First-principles data

With HSE, we obtain for a neutral vacant Se site (next to 3 Cd and 1 Mg) in MgCdSSe in Pm (32-atom cell) a mean outward shift of the defect site's first shell of neighbours of -0.327 Å and a largest shift of a host atom of 0.634 Å.

Calculations on a neutral vacant Ge site (next to 2 Si and 2 Sn) in Sn$_{5}$Ge$_{2}$Si$_{5}$ in P1 (24-atom cell) with r²SCAN yield a mean outward shift of the defect site's first shell of neighbours of -0.389 Å and a largest shift of a host atom of 0.664 Å.

Calculations on a neutral Te vacancy (site 2 of 4) in MgCd2SeTe2 in Cm (36-atom cell) with HSE yield a mean outward shift of the defect site's first shell of neighbours of -0.343 Å and a largest shift of a host atom of 0.765 Å.

With r²SCAN, we obtain for neutral antisite Si on the Nb sublattice in NbWGeSi$_{3}$ in P4mm (24-atom cell) a mean outward shift of the defect site's first shell of neighbours of 0.036 Å and a largest shift of a host atom of 0.115 Å.

Calculations on a neutral N vacancy in SnGe2N4 in I-42d (28-atom cell) with HSE yield a mean outward shift of the defect site's first shell of neighbours of -0.096 Å and a largest shift of a host atom of 0.343 Å.

Calculations on a neutral vacant C site in Y$_{2}$PtNiC in P4/mmm (30-atom cell) with r²SCAN yield a mean outward shift of the defect site's first shell of neighbours of -0.174 Å and a largest shift of a host atom of 0.174 Å.

With r²SCAN, we obtain for a neutral Mg vacancy in Mg2Sc3Ag in P4/mmm (24-atom cell) a mean outward shift of the defect site's first shell of neighbours of -0.066 Å and a largest shift of a host atom of 0.159 Å.

With r²SCAN, we obtain for a neutral vacant Mo site in MoPtPdNi in P4mm (32-atom cell) a mean outward shift of the defect site's first shell of neighbours of -0.061 Å and a largest shift of a host atom of 0.111 Å.

With r²SCAN, we obtain for neutral antisite Mo on the Ta sublattice in TaNb$_{2}$W$_{4}$Mo in Pmmm (32-atom cell) a mean outward shift of the defect site's first shell of neighbours of -0.025 Å and a largest shift of a host atom of 0.030 Å.

With r²SCAN, we obtain for neutral antisite Fe on the Nb sublattice in FeNbF$_{6}$ in Fm$\bar{3}$m (32-atom cell) a mean outward shift of the defect site's first shell of neighbours of 0.048 Å and a largest shift of a host atom of 0.048 Å.

Calculations on a neutral vacant Au site in Pt$_{9}$AuCu$_{2}$ in P4/mmm (48-atom cell) with r²SCAN yield a mean outward shift of the defect site's first shell of neighbours of -0.081 Å and a largest shift of a host atom of 0.102 Å.

Calculations on neutral antisite Sb on the Ga sublattice (site 1 of 6) in Ga$_{6}$P$_{4}$AsSb in Pm (24-atom cell) with r²SCAN yield a mean outward shift of the defect site's first shell of neighbours of 0.197 Å and a largest shift of a host atom of 0.293 Å.

With r²SCAN, we obtain for a neutral vacant F site in NiO$_{2}$F in C222$_{1}$ (32-atom cell) a mean outward shift of the defect site's first shell of neighbours of 0.006 Å and a largest shift of a host atom of 0.234 Å.

Calculations on neutral antisite W on the Mo sublattice in TaNbWMo in F$\bar{4}$3m (32-atom cell) with r²SCAN yield a mean outward shift of the defect site's first shell of neighbours of 0.006 Å and a largest shift of a host atom of 0.007 Å.

With GGA-PBEsol, we obtain for a neutral In-on-Pd antisite in ErPd2In in Fm-3m (32-atom cell) a mean outward shift of the defect site's first shell of neighbours of 0.086 Å and a largest shift of a host atom of 0.101 Å.

Calculations on a neutral Ga-on-Sn antisite in LaCu2GaSn in P4/nmm (30-atom cell) with r²SCAN yield a mean outward shift of the defect site's first shell of neighbours of -0.200 Å and a largest shift of a host atom of 0.258 Å.